Simulation summary

At the DD-PBE0 on HSE06 geometries level, Cu on Hf's site in HfZrO4 (Pc) (polar orthorhombic phase, Hf and Zr in alternate (001) planes, charge -1, spin 1, about C1 symmetry, nucleus: O with 2 Zr at 2.07 to 2.17 Å and 1 Hf at 2.15 Å, 2.44 Å from the atom with the most spin) shows an isotropic ¹⁷O hyperfine coupling a of -6.14 MHz, an axial ¹⁷O hyperfine coupling b (A∥ = a + 2b) of -3.91 MHz, a quadrupole coupling eQVzz/h of ¹⁷O of -1.69 MHz and a net spin on the atom (in its Voronoi cell) of 0.044 electrons. According to RPBE, He interstitial migration in δ-TiN (path: the lowest for long-range travel) (remark: not checked against measurements) has a migration barrier of 0.67 eV, a migration volume (positive if pressure raises the barrier) of 2.3 Å³, a slope of the migration barrier with tensile biaxial strain in the (001) plane (minimum over orientations) of -234 meV/%, a slope of the migration barrier with tensile biaxial strain in the (001) plane (maximum over orientations) of 28 meV/%, a slope of the migration barrier with tensile strain under uniaxial stress along [100] (minimum over orientations) of -95 meV/% and a slope of the migration barrier with tensile strain under uniaxial stress along [100] (maximum over orientations) of 118 meV/%. According to ωB97M-V/SMD//B3LYP-D4, the aqueous Al–O cleavage intermediate of Al(OH)2(H2O)-OAl(OH)2(H2O) (cluster model for Al2O3) with NH3 as the attacking reagent (3 further explicit waters, etchant at 1 mol/L, a path on which the metal first binds the new group; at this point: with the bond whole and a new group other than water on the metal) has a Al-O Wiberg bond order (bond to the leaving group) of 0.37, an intrinsic atomic orbital charge on the central Al of 1.49 e, an intrinsic atomic orbital charge on the leaving O of -0.89 e and a Al-N Wiberg bond order (new bond) of 0.35. At the r2SCAN molecular dynamics level, a recoiling N atom in Si3N4 (β-Si3N4 structure, on a threefold axis, bonded to 3 Si, 182-atom cell at 0 K, kicked about 3° off [11-20], 22° from pointing at a bonded neighbour, on a line that passes 0.2 Å from the N atom 4.8 Å ahead) (remark: not checked against measurements) shows a threshold displacement energy (for any lasting damage) of 31.1 eV and a threshold displacement energy (for a Frenkel pair, not necessarily of the struck atom) of 31.1 eV. At the r2SCAN+rVV10 level, the band of the wag of SiH2 bonded to two Si (mixed with the twist of SiH2 bonded to two Si; one mode per cell) at the reacting site after the step Si2H6(g) → Si2H5* + H* (at the two atoms of one dimer (bare Si and bare Si)) on clean Si0.75Ge0.25(001)-2×1 (cell area 2.4 nm²) (remark: not checked against measurements; this method's intensities are noisy on Si and Ge, and weak ones by twofold or more; the product may have lower forms) shows an infrared intensity (per cell, field normal to the surface) of 0.9 km/mol. At the DLPNO-CCSD(T)/CBS//B3LYP-D4 plus ωB97M-V/SMD solvation level, the transformation of CH3COOH + Si(OH)4 into Si(OH)3(OC(O)(CH3)) + H2O with H2O as the solvent (purely implicit solvation in pure water, undissociated molecules at 1 M) (remark: checked against only a few measurements) shows a Gibbs energy of reaction at 25 °C of 22.6 kJ/mol. According to HSE06 on r2SCAN geometries, a Zn atom (bonded to 5 O; to 4 O without the defect; 3.89 Å from the defect) at an O vacancy (charge +2; the missing O was bonded to 2 Ga and 1 Zn; nearest metals Zn at 1.9 Å, Ga at 2.1 Å, Ga at 2.7 Å, In at 3.6 Å and Ga at 3.8 Å) in non-crystalline InGaZnO4 (remark: such values missed their lab check; a learned potential made the glass; includes a lasting rearrangement of the glass; the sign means little, as η is near 1) has a quadrupole coupling C_Q of ⁶⁷Zn of 13.1 MHz. At the LC-ωPBE-D3(BJ)/SMD//B3LYP-D4 level, the reaction of H3PO4 with Si(GeH3)(OH)2–GeH3 (model compound for SiGe) that cleaves the Si–Ge linkage in aqueous solution (3 extra explicit H2O, [etchant] = 1 M, associative pathway) (remark: this method missed its lab check; in ωB97M-V/SMD it lies below a neighboring minimum, so is no barrier from that side) shows a Gibbs energy of the third transition state relative to the separated reactants (H transfer, 25 °C) of 64.6 kJ/mol. At the ωB97M-V/C-PCM//B3LYP-D4 with no outer waters level, the formation of [Hf(CHO2)(OH)3(H2O)2] and H2O from [Hf(OH)4(H2O)2] and CH2O2 in aqueous solution (ligand, in any protonation state: formate) (remark: not checked against measurements, and ωB97M-V/SMD's mean absolute error on binding constants is 8.1 log units) shows a log10 of the equilibrium constant at 25 °C of 6.3. At the RPA+rSE@PBEsol//r2SCAN+rVV10 level, the WF6 adsorption complex on OH-covered amorphous HfO2, with 6.7 OH groups/nm² (molecularly adsorbed at 0.84 per nm²) (remark: not checked against measurements; partly dissociated, with a bond stretched by over 18%; one small patch, and a learned potential made the glass; a bond of the surface opens) shows an adsorption energy (negative if bound) of -1.69 eV. According to a collision-limit estimate on ωB97M(2)//PBE0-D3(BJ), the gas-phase reaction Pt(CO)3(PEt3) → Pt(CO)3 + PEt3 (remark: not checked against measurements) has a log10 of an upper bound on the high-pressure rate constant in s⁻¹ (200 °C) of 4.5, a log10 of an upper bound on the high-pressure rate constant in s⁻¹ (300 °C) of 7.1 and a log10 of an upper bound on the high-pressure rate constant in s⁻¹ (400 °C) of 9.0. According to LAK on r2SCAN geometries, an In atom (bonded to 6 O; to 5 O without the defect; 3.65 Å from the defect) at an O vacancy holding two H (charge 0; as two H on metals; the missing O was bonded to 4 In; nearest metals In at 1.8 Å, In at 2.4 Å, In at 2.5 Å, In at 3.1 Å and In at 3.7 Å) in non-crystalline In2O3 (remark: such values missed their lab check, which had only other elements; a learned potential made the glass) has a quadrupole coupling C_Q of ¹¹⁵In of -308 MHz. According to transition-state theory on optB88-vdW//r2SCAN+rVV10, the reaction Mo(CO)6 → Mo(CO)5* + CO* at a full inhibitor layer of 1,2,4-triazole (bound by triazole → C2H3N3*; 2.7 per nm²) on clean (110) facet of W (in-plane cell area 1.48 nm², pressure of the gas 10 Pa) (remark: not checked against measurements; an unconfirmed saddle; with estimated vibrations) has a log10 of the rate constant of the reaction from the adsorbed state in s⁻¹ (250 °C) of 12.2. According to transition-state theory on ωB97M(2)//PBE0-D3(BJ) with Lindemann falloff, the gas-phase reaction Al(N(CH3)2)2I → AlH(N(CH3)2)I + CH3NCH2 (remark: the same calculation in ωB97M-V missed its lab check on main-group rates) has a log10 of the rate constant in s⁻¹ (300 °C, in 100 Pa of N2) of -2.9. According to r2SCAN ΔSCF on r2SCAN+rVV10 geometries, a surface O atom (bonded to Si, and to O of the adsorbate; accepting an H bond from O; 2.0 Å below the adsorbate-free surface's top heavy atom) beside adsorbed atomic O on amorphous SiO2 with 4.1 OH per nm² (coverage 0.69 per nm²) (remark: its lab check passed, but had no case like this; one small patch, and a learned potential made the glass; the surface is metastable, as it has a lower form; a bond of the surface opens; less sure, as electrons probably drifted into a level that the hole pulls down) has a core-level O 1s binding energy (from the vacuum level of the adsorbate-free surface, calibrated to one measured line) of 539.44 eV, a core-level O 1s binding-energy shift (relative to the substrate's own line) of 1.24 eV and a final-state (screening) part of the O 1s shift (relative to the substrate's own line) of -0.47 eV. According to a collision-limit estimate on ωB97M(2)//PBE0-D3(BJ), the gas-phase reaction [InH2(vinyl)]2 → 2 InH2(vinyl) (remark: not checked against measurements) has a log10 of an upper bound on the high-pressure rate constant in s⁻¹ (200 °C) of 9.4, a log10 of an upper bound on the high-pressure rate constant in s⁻¹ (300 °C) of 11.1 and a log10 of an upper bound on the high-pressure rate constant in s⁻¹ (400 °C) of 12.4. At the DFT-r2SCAN level, one added water molecule (whole or as two hydroxyls) in amorphous In-Ga oxide (In:Ga = 1:1) (at a site beside a void where it rests at charge 0 as two hydroxyls, with O bonded to In at 2.13 Å, In at 2.21 Å, and O bonded to In at 2.13 Å, In at 2.14 Å, Fermi level at the conduction band minimum, against water vapour) (remark: a learned potential made the glass; not checked against measurements, and a related check on crystals missed; without dispersion; one site in one model) shows a formation energy (charge 0) of -1.05 eV. At the DFT-HSE06 level, Zr2NiP2 (P63/mmc) (r2SCAN structure) shows a product ρλ of resistivity and mean free path (constant mean free path, along a) of 42.8 ×10⁻¹⁶ Ω m², a product ρλ of resistivity and mean free path (constant mean free path, along c) of 43.6 ×10⁻¹⁶ Ω m² and a product ρλ of resistivity and mean free path (constant mean free path, from the conductivity's mean over directions) of 43.1 ×10⁻¹⁶ Ω m². According to r2SCAN ΔSCF on r2SCAN+rVV10 geometries, a surface N atom (bonded to H and 3 Ga; level with the adsorbate-free surface's top heavy atom) beside reacted HF (split into F (on Ga) and H (on N)) on bare GaN(10-10) (coverage 1.01 per nm²) (remark: its lab check passed, but had no case like this; other products may be lower) has a core-level N 1s binding energy (from the vacuum level of the adsorbate-free surface, calibrated to one measured line) of 402.71 eV, a core-level N 1s binding-energy shift (relative to the substrate's own line) of 0.92 eV, an initial-state part of the N 1s shift (relative to the substrate's own line) of 0.13 eV and a final-state (screening) part of the N 1s shift (relative to the substrate's own line) of 0.79 eV. At the ωB97M-V/SMD//B3LYP-D4 level, the aqueous cleavage of the Si-O bond of Si(OH)2F-OSiH3 (a cluster model of SiO2) by acid hydrolysis with H3O⁺ (6 further explicit waters, etchant at 1 mol/L, associative path) (remark: this method missed its lab check; probably too high, as the hydronium must stay beside the bond) shows an electronic energy of the third intermediate relative to the separated reactants (adduct) of -19.0 kJ/mol, an electronic energy of the fourth transition state relative to the separated reactants (Si-O breaks) of -15.7 kJ/mol and an electronic energy of the product complex relative to the separated reactants of -32.0 kJ/mol. At the r2SCAN + T-matrix and Boltzmann transport level, a Ni-for-Si substitution (Ni_Si) in 4H-SiC (4H structure, defect on Si_h with net charge -1 and 3 unpaired electrons, carrier scattering not included, 1e20 defects per cm³, mean over crystal directions) (remark: this method missed its lab check on dopants that give free carriers; the defect's scattering is probably a little low; leaves out scattering by the defect's spin or reorientation) shows a lattice thermal conductivity at 300 K (with only the defect's force-constant change) of 316 W/(m K). According to DFT-HSE06, an O-for-Se substitution (O_Se) in gamma-InSe (No. 160) (at the 3a Wyckoff position, CN = 3 (In), d_avg = 2.65 Å, Δμi = 0 for all exchanged species, referenced to the pure elements) (remark: not checked against measurements) has a formation energy with Fermi level in mid gap of -0.75 eV, a most stable charge with Fermi level in mid gap of 0.00 e and a formation energy with Fermi level at valence band top (charge 0) of -0.75 eV. At the B2GP-PLYP-D3(BJ)//ωB97X-D3(BJ) level, the gas-phase dissociative ionization e⁻ + ZrF(NMe2) → ZrF⁺ + NMe2 + 2 e⁻ (remark: not checked against measurements; a ground state's spin is unsure) shows a thermochemical threshold energy at 0 K of 10.61 eV. According to BEEF-vdW on rescaled rev-vdW-DF2 geometries, nitrogen incorporated at one Al lattice site 5.3 Å beneath the Al3Ta(110) surface (Al-terminated) (off-site relaxation of N) (remark: the same calculation in rev-vdW-DF2 missed its lab check on pure metals) has a substitution energy (N taken from gaseous NH3 minus 3/2 H2, Al returned to solid Al) of 2.66 eV. According to HSE06-D3(BJ)//r2SCAN+rVV10, MoCl5 adsorbed on a full inhibitor layer of dichlorodimethylsilane (bound by SiMe2Cl2 + H* → SiC2H6Cl* + HCl; 3.6 per nm²), less one molecule per cell, on a-Al2O3 (7.2 OH/nm²) (1.11 nm² supercell) (remark: not checked against measurements; one patch of a glass that a learned potential made; the slab has a lower form) has a molecular adsorption energy (negative if bound) of -0.86 eV. According to harmonic transition-state theory on optB88-vdW//rev-vdW-DF2, the reaction CH2CNC* + O* → CHCNC* + OH* on Ru(10-15) (remark: the same calculation in rev-vdW-DF2 missed its lab check on barriers) has a log10 of the forward rate constant in s⁻¹ (200 °C, per site at unit coverages) of -7.5, a log10 of the forward rate constant in s⁻¹ (300 °C, per site at unit coverages) of -3.9, a log10 of the forward rate constant in s⁻¹ (400 °C, per site at unit coverages) of -1.3 and a log10 of the backward rate constant in s⁻¹ (300 °C, per site at unit coverages) of -0.4. At the ωB97X-D3(BJ) level, gaseous Sn(nBu)Cl2 (name: butyldichlorotin) shows a zero-point energy of 3.413 eV. According to PBE0-D3(BJ)/SMD//B3LYP-D4 with no outer waters, the formation of [ReO2F2(OH)(H2O)] and H2O from [ReO3F(H2O)2] and HF in aqueous solution (remark: not checked against measurements, and ωB97M-V/SMD's mean absolute error on binding constants is 8.1 log units) has a log10 of the equilibrium constant at 25 °C of -2.4. According to LAK + defect scattering theory, a Pt-for-Si substitution (Pt_Si) in ZrSi2 (No. 63) (4c Si position, closest atom Si at 2.39 Å) (remark: not checked against measurements; may not be converged with the cell's size) has a residual resistivity in the dilute limit (averaged over directions) of 36.9 μΩ cm per at.%. At the ωB97M-V/C-PCM//B3LYP-D4 level, the aqueous cleavage of the Si-O bond of SiH2(OH)-OSiH3 (a cluster model of hydrogen silsesquioxane) by HF (3 further explicit waters, etchant at 1 mol/L, associative path) (remark: this method missed its lab check; in ωB97M-V/SMD it lies below a neighboring minimum, so is no barrier from that side) shows a Gibbs energy of the second transition state relative to the separated reactants (H transfer, 25 °C) of 38.2 kJ/mol and a Gibbs energy of the third transition state relative to the separated reactants (Si-O breaks, 25 °C) of 29.2 kJ/mol. At the DFT-r2SCAN level, Co at an interstitial site (Co_i) in B4C (No. 8) shows a distance from the Co atom to its nearest neighbour, B (charge +2) of 2.01 Å and a distance from the Co atom to its nearest neighbour, B (charge +1) of 2.01 Å. At the DFT-r2SCAN level, polar orthorhombic (Pca21) HfO2 with Ce on 6.25% of the cation sites (stress-free, one quasi-random Hf30Ce2O64 cell, single domain, axis 1 the long one and 3 along the polarization as counted from fluorite) (remark: not checked against measurements) shows a piezoelectric constant e33 of -1.35 C/m², a piezoelectric constant e31 of -1.81 C/m², a piezoelectric constant e32 of -1.47 C/m², a piezoelectric constant e15 of -0.26 C/m² and a piezoelectric constant e24 of 0.63 C/m².